First-principles data

Formula, Symmetry, System, Functional, Result
cobalt disilicide, Fm3̄m, "freestanding 2.45 nm (111) film, 24 atomic layers, both faces Si-terminated and cut 0.77 Å above the next Co layer, 300 K, current along [10-1], by projection on atomic spheres", r2SCAN meta-GGA, fraction of the ballistic conductance carried by layer 1 from the top (Si) 2.2 %; fraction of the ballistic conductance carried by layer 2 from the top (Co) 12.0 %; fraction of the ballistic conductance carried by layer 3 from the top (Si) 1.5 %; fraction of the ballistic conductance carried by layer 4 from the top (Si) 1.3 %; fraction of the ballistic conductance carried by layer 5 from the top (Co) 9.3 %; fraction of the ballistic conductance carried by layer 6 from the top (Si) 1.3 %
NiSi, Pnma, "free-standing 1.84 nm thick (010) film, 11 atomic layers, with 3.5 N atoms/nm² adsorbed in an ordered layer on the top face, 300 K, current along [100], by projection on atomic spheres", r2SCAN meta-GGA, "layer-resolved ballistic conductance fraction (layer 6 from the top, mixed Ni–Si plane) 9.6 %; layer-resolved ballistic conductance fraction (layer 7 from the top, mixed Ni–Si plane) 9.3 %; layer-resolved ballistic conductance fraction (layer 8 from the top, mixed Ni–Si plane) 9.1 %; layer-resolved ballistic conductance fraction (layer 9 from the top, mixed Ni–Si plane) 9.0 %; layer-resolved ballistic conductance fraction (layer 10 from the top, mixed Ni–Si plane) 9.4 %; layer-resolved ballistic conductance fraction (layer 11 from the top, mixed Ni–Si plane) 12.5 %"